ZnBrCl [Cmc21] by r2SCAN+rVV10 -> conduction-band mass along the layers 0.34 m_e, electron effective mass m_n* (density of states) 0.35 m_e, effective conduction band density of states (300 K) 5.3e+18 per cm³, spacing of the two lowest CBs 1.04 eV, effective hole mass 1.8 m_e, in-plane hole mass 1.5 m_e